Simulation summary

We ran PBE0-D3(BJ)//ωB97X-D3(BJ) on gaseous BaMe (name: methylbarium) (remark: not checked against measurements) and found that its vertical IP is 4.69 eV, its IE_ad is 4.66 eV, its VEA is 0.71 eV, its adiabatic electron affinity EA_ad is 0.73 eV and its VDE of the anion is 0.73 eV. We ran B2GP-PLYP-D3(BJ)//ωB97X-D3(BJ) on gaseous Hf(EtCp)(NMe2)2 (name: bis(dimethylamido)(ethylcyclopentadienyl)hafnium) (remark: not checked against measurements) and found that its vertical IP is 5.27 eV and its AIE (cation rearranges) is 4.81 eV.